Compound & Case & Functional & Length of the new Ni-O bond in the product [Å] \\
\hline
α-cristobalite SiO$_2$(101) terminated by 4.9 non-geminal single silanol groups per nm² & reaction O-H* + Ni(dmap)2 → O-Ni(dmap)* + Hdmap (first ligand exchange; dmap = 1-dimethylamino-2-propoxo), 1.63 nm² supercell & r2SCAN+rVV10 & 1.78 \\